Calculated properties

formula & symmetry & method & r2SCAN gap without the coupling [eV] \\
\hline
NaCsF$_3$ & No. 12 & r²SCAN & 1.07 \\